DFT results

O vacancy with added F near the amorphous Al2O3/amorphous SiO2 interface, 5.2 Å into the amorphous Al2O3 from interface 1 / HSE06 (remark: one site in one model; this method missed its lab check) / isotropic Al-27 hyperfine coupling of the atom with the most spin (charge state 0): 412.6 MHz